Computed values

## gaseous LaCl3(OH2), name: aquatrichlorolanthanum
G0W0@ωB97X-D3(BJ)//ωB97X-D3(BJ) results
remark: not checked against measurements
vertical ionization energy from occupied level 7 (counted from the HOMO, degenerate levels as one): 21.3 eV
vertical ionization energy from occupied level 8 (counted from the HOMO, degenerate levels as one): 23.0 eV
vertical ionization energy from occupied level 9 (counted from the HOMO, degenerate levels as one): 23.6 eV
vertical ionization energy from occupied level 10 (counted from the HOMO, degenerate levels as one): 26.9 eV
vertical ionization energy from occupied level 11 (counted from the HOMO, degenerate levels as one): 27.1 eV
vertical ionization energy from occupied level 12 (counted from the HOMO, degenerate levels as one): 35.0 eV

## bixbyite In2O3 (Ia-3), Mg on In's site next to interstitial F, charge -1, spin 1/2, on the In site with 6 O at a mean 2.18 Å, about C1 symmetry, nucleus: In with 6 O at 2.13 to 2.26 Å, 2.26 Å from the atom with the most spin
DFT-HSE06 results
remark: a lower, rearranged state exists; the isotropic part lacks core polarization
¹¹⁵In isotropic hyperfine constant: -72.1 MHz
¹¹⁵In anisotropic HF coupling A_aniso (A∥ = A_iso + 2A_aniso): -2.44 MHz

## wurtzite GaN (P63mc), Be on Ga's site next to Si on Ga's site, charge 0, Cs symmetry, local vibrational mode: the highest of 9, mainly a stretch of N-Si
PBEsol at r2SCAN's lattice results
ω_harm: 785 cm^-1

## gaseous SnH2(SiH3), name: dihydrido(silyl)tin
binary-encounter-Bethe (BEB) theory on G0W0 levels//ωB97X-D3(BJ) results
remark: this method missed its lab check
peak electron-impact total ionization cross section (TICS): 10.4 Å²

## amorphous In-Ga-Zn oxide (In:Ga:Zn = 1:3:6), O atom (bonded to 2 In and 2 Zn; 2.67 Å from the defect) at an O vacancy (charge 0; the missing O was bonded to 3 In and 1 Zn; nearest metals In at 2.0 Å, Zn at 2.4 Å, In at 2.5 Å, In at 2.5 Å and In at 3.0 Å)
DFT-r2SCAN results
remark: not checked against measurements; a learned potential made the glass; it may ionize in a larger cell; with the core hole its sign may differ
initial-state O 1s core-level binding energy shift relative to the O average in the defect-free film: 0.52 eV
initial-state chemical shift of the O 1s XPS binding energy from the same atom's defect-free value: 0.31 eV

## hydroxylated (001) surface of monoclinic ZrO2 with 7.5 bridging OH groups per nm², band of the O-H stretch of OH bonded to two Zr (4 modes per cell), cell area 1.1 nm²
rev-vdW-DF2 results
avg. bond length (stretching bonds): 0.971 angstrom

## reaction of BF2CH3 with HF to form BF3 and CH4 in the gas phase
r2SCAN-D4//ωB97X-D3(BJ) results
remark: the same calculation in ωB97M-V missed its lab check on activation energies
H(TS) − H(separated reactants) at 298 K on the singlet (S = 0) surface: 82.4 kJ/mol

## Ni3Si (Pm-3m), L12 structure, in tension along [110], other stresses relaxed
DFT-r2SCAN results
[001] lateral strain at a longitudinal tensile strain of 1%: -0.5 %
[001] lateral strain at a longitudinal tensile strain of 2.5%: -1.2 %

## hexagonal La2O3 (P-3m1), Hf on La's site next to interstitial H, charge -1, spin 1/2, about Cs symmetry, nucleus: La with 7 O at 2.36 to 2.84 Å, 3.86 Å from the atom with the most spin
DD-PBE0 on HSE06 geometries results
remark: a lower, rearranged state exists; the cell is far too small for this state
atomic spin population (Voronoi partitioning): 0.061 electrons

## CH3O* on dmpd-precovered Ru(10-15) (1.2 dmpd/nm²), 1.69 nm² cell, dmpd: 2,4-dimethylpentadienyl
rev-vdW-DF2 results
remark: this method missed its lab check on clean surfaces
formation energy relative to CH4(g), H2O(g) and H2(g): 0.10 eV

## Al(CH3CH(CH2)CH3)(dmap) adsorbed on Al-terminated NiAl(100), dmap: 1-dimethylamino-2-propoxide
r2SCAN+rVV10//rev-vdW-DF2 results
remark: the same calculation in rev-vdW-DF2 missed its lab check
formation energy relative to Al(s), CH4(g), H2O(g), NH3(g) and H2(g): 4.05 eV

## β-Si3N4 (0001) surface with NH2 and NH densities of 6.0 and 6.0 nm⁻², respectively, reaction N-H* + NiCp2 → N-Ni(C5H5)* + CpH (first ligand exchange), 1.50 nm² surface cell
RPBE//r2SCAN+rVV10 results
remark: not checked against measurements
E_ads of the unreacted molecule (negative = bound): 0.26 eV
E(separated products, best site found) − E(separated reactants): 0.95 eV

## bare (010) surface of NiSi (space group Pnma, b < a and b < c), surface Ni atom (bonded to 5 Si, and to I of the adsorbate; level with the adsorbate-free surface's top heavy atom) beside intact adsorbed SiI4, at a coverage of 0.89/nm²
RPBE ΔSCF on r2SCAN+rVV10 geometries results
remark: its lab check passed, but had no case like this; the thin slab distorts; the surface is metastable, as it has a lower form; partly dissociated, with a bond stretched by over 18%; its calibration, in a metal, may not carry over; at best metastable, as a reacted form is lower
Ni 2p3/2 binding energy (referenced to the Fermi level, calibrated to one measured line): 852.76 eV

## bare Co(0001), C atom (in C6H15NSi; bonded to H, N and 2 C; one of 2 alike) of reacted SiH3(NiPr2) (split into C6H15NSi (on Co) and 2 × H (on Co)), coverage 1.19 per nm²
r2SCAN ΔSCF on r2SCAN+rVV10 geometries results
remark: not checked against measurements; other products may be lower; the hole is probably overscreened in this small cell
core-level C 1s binding-energy shift (relative to C bonded to H, N and 2 C in gaseous SiH3(NiPr2), after adding the adsorbate-free surface's work function): -0.36 eV

## beta-Ga2O3 (C2/m), Ti on Ga's site next to Zn on Ga's site, charge 0, on the Ga site with 6 O at 1.94 to 2.07 Å, atom: Zn with 6 O at 1.98 to 2.26 Å, part of the defect
HSE06 ΔSCF on r2SCAN geometries results
remark: such values missed their lab check, which had only other elements
Zn 2p binding energy minus that of zinc substituting for gallium in charge state -1: 0.64 eV

## a-InGaZnO (In:Ga:Zn = 5:1:6), O atom (bonded to 4 Zn; 3.28 Å from the defect) at interstitial H (charge -1; as H on metal; nearest metals Zn at 1.7 Å, Zn at 1.8 Å, Zn at 2.9 Å, Zn at 2.9 Å and In at 3.1 Å)
LAK on r2SCAN geometries results
remark: such values missed their lab check; a learned potential made the glass; usually not the lowest form at this charge
¹⁷O C_Q: -2.05 MHz